{"compound": "Ir(111)-(2×2) with 0.25 ML of O in fcc sites", "system": "Br atom (bonded to Ti) of intact adsorbed TiBr4, coverage 0.98 per nm²", "method": "r²SCAN on r²SCAN+rVV10 geometries", "remark": "at best metastable, as a reacted form is lower; a bond of the surface opens", "ground-state QTAIM charge of Br [e]": -0.48, "final-state Bader charge of Br, including the core-hole charge [e]": 0.07, "core-hole-induced increase in the adsorbate's Bader electron count (overestimates CT)": 0.76}
{"compound": "amorphous gallium-zinc oxide (1:1 Ga:Zn)", "system": "O atom (bonded to 1 Ga and 2 Zn at 1.81 to 2.05 Å), defect-free, quenched sample 3", "method": "r²SCAN with semicore states", "remark": "such values missed their lab check; a learned potential made the glass", "C_Q(¹⁷O) [MHz]": 3.62}
{"compound": "amorphous gallium-zinc oxide (5:1 Ga:Zn)", "system": "O atom (bonded to 2 Ga and 1 Zn; 2.58 Å from the defect) at an O vacancy holding two H (charge +2; as one H on metal and a hydroxyl; the missing O was bonded to 2 Ga and 1 Zn; nearest metals Ga at 1.8 Å, Ga at 2.1 Å, Zn at 2.5 Å, Ga at 2.9 Å and Ga at 3.1 Å)", "method": "HSE06 on r²SCAN geometries", "remark": "such values missed their lab check; a learned potential made the glass", "C_Q(¹⁷O) [MHz]": 3.29}
{"compound": "amorphous-phase HfF₄", "system": "ligand transfer F* + B(CH3)3 → CH3* + BF(CH3)2, which hands CH3 to a top Hf atom (originally bonded to 6 F), 1.39 nm² cell", "method": "rev-vdW-DF2//r²SCAN+rVV10", "remark": "not checked against measurements; one site of one small amorphous model", "reactant adsorption energy before reaction (negative means binding) [eV]": -0.38, "reaction energy from the separated reactants to the separated products [eV]": 0.76, "energy change from the separated reactants to the products as adsorbed, desorption not included [eV]": 0.27, "desorption energy of the volatile product [eV]": 0.49}
{"compound": "wurtzite-type GaN with strontium substituted on 12.5% and germanium on 12.5% of the cation sites", "system": "stress-free, one quasi-random Ga36Sr6Ge6N48 cell, uniform polarization reversal through the layered hexagonal structure", "method": "HSE06 on r²SCAN+rVV10 geometries", "remark": "not checked against measurements", "energy barrier to polarisation reversal, ΔEb [meV per formula unit]": 438.9}
{"compound": "NH₂/NH-terminated β-Si₃N₄(0001) (6.0 NH₂ nm⁻², 6.0 NH nm⁻²)", "system": "band of the scissor of NH2 bonded to Hf and Si (one mode per cell) at the reacting site after the step N-Hf(NH2)(NMe2)2* + NH3 → N-Hf(NH2)2(NMe2)* + HNMe2 (earlier: Hf(NMe2)4 binds at N-H and loses NMe2 as HNMe2, then NH3 replaces the grafted group's NMe2 with NH2, releasing HNMe2), 1.5 nm² cell", "method": "DFT (PBEsol)", "remark": "such values missed their lab check in r2SCAN+rVV10; another conformer than in r2SCAN+rVV10; the product may have lower forms", "harmonic normal-mode frequency [cm-1]": 1510}
{"compound": "the reaction SiBr3Cl* → SiBr3* + Cl* on Mo/Si-terminated tetragonal MoSi2(110)", "method": "harmonic transition-state theory on RPBE//rev-vdW-DF2", "remark": "the barrier may be too low, as DFT didn't follow the whole path", "lg(k_fwd/s⁻¹) at 200 °C": 8.7, "lg(k_fwd/s⁻¹) at 300 °C": 9.4, "lg(k_fwd/s⁻¹) at 400 °C": 9.8, "log10 of the reverse rate constant in s⁻¹ at 300 °C, per site at unit coverages": 4.7, "log10 of the probability of reaction per surface impingement from the gas at 300 °C": -0.2}
{"compound": "PtAl2", "space_group": "Fm-3m", "system": "fluorite-type structure, under a constant hydrostatic pressure of 4 GPa, in tension along [100], other stresses relaxed, stress and strain counted from the hydrostatic state", "method": "DFT (PBEsol)", "remark": "past the first instability in r2SCAN", "true stress at 10% tensile strain [GPa]": 7.88, "true stress at 12.5% tensile strain [GPa]": 9.53, "true stress at 15% tensile strain [GPa]": 11.6, "true stress at 17.5% tensile strain [GPa]": 13.5, "true stress at 20% tensile strain [GPa]": 15.9, "true stress at 22.5% tensile strain [GPa]": 18.5}
{"compound": "zinc blende gallium(III) arsenide", "space_group": "F-43m", "system": "oxygen replacing arsenic next to a gallium vacancy defect, net spin 2 μB at charge 0 and 1 μB at charge -1", "method": "DD-r²SCAN", "remark": "such values missed their lab check", "vertical photoluminescence energy for electron capture at charge 0 [eV]": 0.88, "vertical absorption energy for exciting a valence band electron to the defect at charge 0 [eV]": 0.47}
{"compound": "SiC", "space_group": "P63mc", "system": "interstitial B at the Si core of the basal 90° Shockley partial, 4H polytype, Burgers vector 1/3⟨1-100⟩, line along ⟨11-20⟩, glide plane (0001), core structure: glide set, with the single-period reconstruction, one defect per 12.3 Å of line", "method": "HSE06 on r²SCAN geometries", "remark": "the same calculation in r2SCAN missed its lab check in Si", "binding energy to the dislocation (positive = attractive) at a Fermi level 0.76 eV above the VBM [eV]": 1.97, "binding energy to the dislocation (positive = attractive) at a Fermi level 2.61 eV above the VBM [eV]": 4.69}
{"compound": "zinc blende GaN with Mg on 12.5% of the cation sites and Ge on 12.5% of the cation sites", "system": "stress-free, one quasi-random Ga36Mg6Ge6N48 cell", "method": "r²SCAN+rVV10", "remark": "not checked against measurements", "energy referenced to the wurtzite polymorph [meV per formula unit]": -10.5}
{"compound": "bare hexagonal La2O3(0001)", "system": "O atom (bonded to H and C, and to La of the surface; donating an H bond to O) of intact adsorbed MeOH, coverage 0.83 per nm²", "method": "HSE06 ΔSCF on r²SCAN+rVV10 geometries", "remark": "its lab check passed, but had no case like this; at best metastable, as a reacted form is lower; a little less sure, as it converged slowly", "O 1s BE (vs. E_vac of the adsorbate-free surface, one-point calibration to experiment) [eV]": 537.08}
{"compound": "α-cristobalite SiO₂(101) slab bearing 4.9 single silanols (≡Si-OH) per square nanometer of surface", "system": "band of the O-H stretch of OH bonded to Si (one mode per cell) at the reacting site before the step O-SiMe3* + InMe3 → O-InMe2* + SiMe4 (earlier: SiMe3(NMe2) binds at O-H and loses NMe2 as HNMe2), 1.6 nm² cell", "method": "r²SCAN+rVV10", "remark": "not checked against measurements", "infrared intensity I⊥ (per cell, field perpendicular to the surface plane) [km/mol]": 31}
{"compound": "Pt2Al3", "space_group": "P-3m1", "system": "free-standing 2.08 nm thick (0001) film, 20 atomic layers, both faces Al-terminated and cut 0.97 Å above the next Pt layer", "method": "PBEsol + non-self-consistent spin-orbit coupling on rescaled r²SCAN geometries", "DOS at EF [states/(eV atom)]": 0.197}
{"compound": "Si-O bond breaking by H₃PO₄(aq) in SiO₂ modeled as a Si(OSiH₃)(OH)₂-OSiH₃ cluster", "system": "no further explicit waters, etchant at 1 mol/L, associative path", "method": "ωB97M-V/C-PCM//B3LYP-D4", "remark": "this method missed its lab check; in ωB97M-V/SMD it lies below a neighboring minimum, so is no barrier from that side", "ΔG of TS2 vs. separated reactants (Si–O cleavage, 25 °C) [kJ mol⁻¹]": 57.9}
{"compound": "Ni2Al3", "space_group": "P-3m1", "system": "Y migration by the vacancy mechanism, on Al's site, paired with a vacancy of Al", "method": "PBEsol on r²SCAN geometries", "remark": "the same calculation in r2SCAN missed its lab check", "Ea for diffusion at constant cv [eV]": 0.38}
{"compound": "lone strontium adatom on suspended monolayer 1H-WS₂ with one oxygen dopant replacing an S atom of the upper face", "system": "where it lands from below", "method": "r²SCAN+rVV10", "remark": "this method missed its lab check", "vertical displacement from the sheet midplane, upward positive [Å]": -3.87}
{"compound": "gaseous SnH2Br", "system": "name: bromodihydridotin", "method": "G0W0@ωB97X-D3(BJ)//ωB97X-D3(BJ)", "remark": "not checked against measurements", "ionisation energy of occupied level 1, counted from the highest, degenerate levels grouped [eV]": 8.8, "ionisation energy of occupied level 2, counted from the highest, degenerate levels grouped [eV]": 10.6, "ionisation energy of occupied level 3, counted from the highest, degenerate levels grouped [eV]": 10.8, "ionisation energy of occupied level 4, counted from the highest, degenerate levels grouped [eV]": 11.1, "ionisation energy of occupied level 5, counted from the highest, degenerate levels grouped [eV]": 11.9, "ionisation energy of occupied level 6, counted from the highest, degenerate levels grouped [eV]": 12.2}
{"compound": "gas-phase ion-pair formation e⁻ + Zr(OMe)4(OMe2) → Zr(OMe)3(OMe2)⁺ + OCH3⁻ + e⁻", "method": "B2GP-PLYP-D3(BJ)//ωB97X-D3(BJ)", "remark": "not checked against measurements", "thermodynamic threshold (T = 0 K) [eV]": 7.52}
{"compound": "reaction Mo(CH2CHCH2)Cp(CO)2* → Mo(CH2CHCH2)Cp(CO)* + CO* on Mo(111)", "method": "harmonic transition-state theory on rev-vdW-DF2", "remark": "this method missed its lab check on barriers", "lg(k_fwd/s⁻¹) at 200 °C": 8.6, "lg(k_fwd/s⁻¹) at 300 °C": 9.5, "lg(k_fwd/s⁻¹) at 400 °C": 10.1, "log10 of the probability of reaction per surface impingement from the gas at 300 °C": 0.0}
{"compound": "h-boron nitride", "space_group": "P6₃/mmc", "system": "beryllium replacing boron next to interstitial hydrogen, at the measured lattice, charge 0, Cs symmetry, local vibrational mode: the only one, mainly a stretch of N-H", "method": "DFT (r2SCAN)", "H→D isotope shift of the defect's harmonic vibrational frequency [cm-1]": -892.0, "harmonic H/D frequency ratio with the defect's H replaced by D": 1.370, "harmonic ¹⁴N → ¹⁵N isotope shift for an N atom 1.03 Å from the defect H atom [cm-1]": -6.8}
{"compound": "zinc-blende SiGe", "space_group": "F-43m", "system": "Tc on Si's site, an ordered alloy, charge 0, spin 1/2, about D2d symmetry, nucleus: Tc with 4 Ge at 2.42 to 2.43 Å, part of the defect and with the most spin", "method": "PBEsol on HSE06 geometries", "remark": "another electronic state than HSE06's; not a gapped ground state in this method", "spin-up minus spin-down electron count in the atom's Voronoi cell [electrons]": 0.330}
{"compound": "ordered In₀.₂₅Al₀.₇₅P", "space_group": "P-43m", "system": "antimony replacing aluminum, an ordered alloy, with the pure elements as reservoirs", "method": "rev-vdW-DF2 with HSE06 band edges", "remark": "not checked against measurements", "ΔHf (EF = E_VBM + Eg/2) [eV]": 2.99, "equilibrium charge state for a mid-gap Fermi level [e]": 1}
{"compound": "metal–ferroelectric–metal stack (P4mm PbZr₀.₅Ti₀.₅O₃ (001) film, VN (001) electrodes, short-circuited)", "system": "17 cation planes thick, ending in (Zr,Ti)O2, ordered alloy, rock-salt VN strained to fit the film, abrupt single-domain model", "method": "r²SCAN+rVV10", "remark": "this method missed its lab check; sensitive to spin; carriers spilled into the film in r2SCAN+rVV10, so barriers and fields reflect a pinned band edge, not the interface; includes any change in the interface's bonding", "ferroelectric modulation of the electron barrier height (polarisation away from minus towards the electrode) [eV]": 0.84, "effective screening length λ [Å]": 0.048}
{"compound": "H diffusion along the coincidence interface of Cu(111) with Ti(0001)", "system": "matched at 4:3 surface cells, rotated by 30°, Ti strained by -0.6% and -0.6%", "method": "RPBE", "remark": "the same calculation in r2SCAN missed its lab check; an idealized interface; the defect probably lies lower away from the interface", "interstitial H migration energy along [-101] [eV]": 0.35, "interstitial H migration energy along [1-21] [eV]": 0.35}
{"compound": "α-aluminium oxide", "system": "interstitial tungsten, charge +2, spin 1, about S6 symmetry, nucleus: O with 4 Al at 1.89 to 2.17 Å and 1 W at 2.08 Å, 2.08 Å from the atom with the most spin, mean of 6 alike", "method": "r²SCAN on HSE06 geometries", "remark": "in a test radical the isotropic part was over 25% off the all-electron value", "¹⁷O A_iso [MHz]": -3.12, "anisotropic ¹⁷O hyperfine coupling constant b (A∥ = a + 2b) [MHz]": 2.48}
{"compound": "the aqueous conversion of [In(C2H3N3)2(OH)(H2O)3]²⁺ (octahedral, singlet, ligand bound by 2 ring N, protonated at ring N ×2) to [In(C2H3N3)2(OH)(H2O)4]²⁺ (pentagonal bipyramidal, singlet, ligand bound by 2 ring N, protonated at ring N ×2)", "system": "balanced by liquid water; ligand, in any protonation state: 1,2,4-triazole", "method": "ωB97M-V/SMD//B3LYP-D4 with 12 explicit outer waters and a learned potential's vibrations", "remark": "not checked against measurements; unsure by about 10 kJ/mol", "standard-state Gibbs free energy change (25 °C) [kJ mol⁻¹]": 8.0}
{"compound": "clean, distorted cubic TaN(100) surface", "system": "surface N atom (bonded to 5 Ta, and to Si of the adsorbate; 0.6 Å below the adsorbate-free surface's top heavy atom) beside intact adsorbed SiH2(NEt2)2, coverage 0.65 per nm²", "method": "r²SCAN on r²SCAN+rVV10 geometries", "remark": "the thin slab distorts; the surface is metastable, as it has a lower form", "ground-state QTAIM charge of N [e]": -2.01, "final-state Bader charge of N, including the core-hole charge [e]": -1.60}
{"compound": "bare monoclinic HfO2(-111)", "system": "band of the Hf-Cl stretch of Cl bonded to Hf (one mode per cell) at the reacting site before the step HfCl3* → HfCl2* + Cl* (earlier: HfCl4 dissociates at its bond to Cl), 1.3 nm² cell", "method": "rev-vdW-DF2", "remark": "such values missed their lab check in r2SCAN+rVV10", "harmonic normal-mode frequency [cm-1]": 389}
{"compound": "amorphous indium-gallium oxide (1:1 In:Ga)", "system": "O atom (bonded to 2 In and 1 Ga; 2.94 Å from the defect) at an O vacancy (charge 0; the missing O was bonded to 2 In and 1 Ga; nearest metals Ga at 1.6 Å, In at 2.0 Å, In at 2.3 Å, In at 3.6 Å and In at 3.7 Å)", "method": "LAK on r²SCAN geometries", "remark": "such values missed their lab check; a learned potential made the glass", "C_Q(¹⁷O) [MHz]": 5.56}
{"compound": "HfZrO4", "space_group": "Pc", "system": "Y on Hf's site next to interstitial H, polar orthorhombic phase, Hf and Zr in alternate (001) planes, charge -2", "method": "DFT (r2SCAN)", "remark": "such values missed their lab check, which had only other elements", "Zr 3d XPS binding energy shift from the pristine host (initial-state approximation, one atom 2.6 Å away from the defect center) [eV]": -0.53}
{"compound": "amorphous indium-zinc oxide (1:3 In:Zn)", "system": "O atom (bonded to 2 In and 2 Zn; 3.09 Å from the defect) at an O vacancy holding one H (charge -1; as H on metal; the missing O was bonded to 1 In and 3 Zn; nearest metals In at 1.5 Å, Zn at 1.8 Å, Zn at 1.9 Å, Zn at 2.2 Å and In at 3.3 Å)", "method": "LAK on r²SCAN geometries", "remark": "such values missed their lab check; a learned potential made the glass; it may ionize in a larger cell; metals trap two of the electrons, and in HSE06 such forms are almost never as stable as charge +1", "C_Q(¹⁷O) [MHz]": 2.58}